When ordered Mg0.25Cd0.75S0.5Te0.25Se0.25 [Cm, #8] is calculated with GGA-PBEsol (remark: doubtful), the relative permittivity εr (electronic contribution, averaged over directions) is 6.597 and the polarization-averaged long-wavelength refractive index is 2.568. We ran GGA-PBEsol on ZnInAlSe3S [P1, #1] and found that its relative permittivity εr (electronic contribution, averaged over directions) is 6.939 and its polarization-averaged long-wavelength refractive index is 2.634. When ZnSiN2 [P3m1] is calculated with GGA-PBEsol (remark: doubtful), the relative permittivity εr (electronic contribution, averaged over directions) is 5.906 and the polarization-averaged long-wavelength refractive index is 2.430. Experimentally, ZnSiN2 (Pna21) has a refractive index of 2.18 (film, at 676.4 nm, in the basal plane, TM guided mode, assumed to be n_y). We ran GGA-PBEsol on GaPOSeS2 [P1, #1] and found that its relative permittivity εr (electronic contribution, averaged over directions) is 5.414 and its polarization-averaged long-wavelength refractive index is 2.327.